Computed values

crystal, space group, method, ΔEf [eV atom⁻¹]
HfTaNi6, P-6m2, hybrid DFT (HSE06), -0.38